DFT results

## TiPd8Ge2 (space group C2/m)
r2SCAN results
plasma frequency ω<sub>p</sub>: 2.99 eV
Fermi-surface rms average of v<sub>F</sub>: 3.88 ×10⁵ m/s
ρλ: 23.5 ×10⁻¹⁶ Ω m²
lowest free-carrier plasma energy: 2.16 eV
largest principal plasma frequency: 3.54 eV
best-axis ρλ: 17.6 ×10⁻¹⁶ Ω m²

## SrNi12B6 (space group R-3m)
r2SCAN results
plasma frequency ω<sub>p</sub>: 3.18 eV
Fermi-surface rms average of v<sub>F</sub>: 2.90 ×10⁵ m/s
ρλ: 14.5 ×10⁻¹⁶ Ω m²
lowest free-carrier plasma energy: 3.18 eV
largest principal plasma frequency: 3.20 eV
best-axis ρλ: 14.3 ×10⁻¹⁶ Ω m²

## CrNi2B4 (space group Immm)
r2SCAN results
plasma frequency ω<sub>p</sub>: 2.63 eV
Fermi-surface rms average of v<sub>F</sub>: 2.45 ×10⁵ m/s
ρλ: 21.0 ×10⁻¹⁶ Ω m²
lowest free-carrier plasma energy: 2.16 eV
largest principal plasma frequency: 3.00 eV
best-axis ρλ: 17.3 ×10⁻¹⁶ Ω m²

## Sr<sub>2</sub>Cu<sub>4</sub>AgGe<sub>3</sub> (space group P-4m2, no. 115)
r2SCAN results
plasma frequency ω<sub>p</sub>: 4.27 eV
Fermi-surface rms average of v<sub>F</sub>: 5.97 ×10⁵ m/s
ρλ: 17.1 ×10⁻¹⁶ Ω m²
lowest free-carrier plasma energy: 2.25 eV
largest principal plasma frequency: 4.98 eV
best-axis ρλ: 12.8 ×10⁻¹⁶ Ω m²

## Mo<sub>5</sub>CoRh<sub>6</sub> (space group Immm, no. 71)
r2SCAN results
plasma frequency ω<sub>p</sub>: 4.71 eV
Fermi-surface rms average of v<sub>F</sub>: 4.29 ×10⁵ m/s
ρλ: 10.7 ×10⁻¹⁶ Ω m²
lowest free-carrier plasma energy: 4.27 eV
largest principal plasma frequency: 5.11 eV
best-axis ρλ: 8.80 ×10⁻¹⁶ Ω m²

## CrIrSe<sub>4</sub> (space group P2<sub>1</sub>/c, no. 14)
r2SCAN results
plasma frequency ω<sub>p</sub>: 2.32 eV
Fermi-surface rms average of v<sub>F</sub>: 3.16 ×10⁵ m/s
ρλ: 31.4 ×10⁻¹⁶ Ω m²
lowest free-carrier plasma energy: 2.02 eV
largest principal plasma frequency: 2.62 eV
best-axis ρλ: 27.4 ×10⁻¹⁶ Ω m²

## ScHf2Pd9 (space group P4/mmm)
r2SCAN results
plasma frequency ω<sub>p</sub>: 3.59 eV
Fermi-surface rms average of v<sub>F</sub>: 7.97 ×10⁵ m/s
ρλ: 31.7 ×10⁻¹⁶ Ω m²
lowest free-carrier plasma energy: 3.50 eV
largest principal plasma frequency: 3.63 eV
best-axis ρλ: 30.3 ×10⁻¹⁶ Ω m²

## Y3Ga4Al4 (space group Immm)
r2SCAN results
plasma frequency ω<sub>p</sub>: 3.45 eV
Fermi-surface rms average of v<sub>F</sub>: 4.82 ×10⁵ m/s
ρλ: 21.9 ×10⁻¹⁶ Ω m²
lowest free-carrier plasma energy: 3.23 eV
largest principal plasma frequency: 3.57 eV
best-axis ρλ: 20.0 ×10⁻¹⁶ Ω m²